{"compound": "BeCu2SiS4", "space_group": "I-42m", "system": "+2% biaxial strain in the (100) plane", "method": "r2SCAN", "calculated direct gap E_g,dir [eV]": 1.922}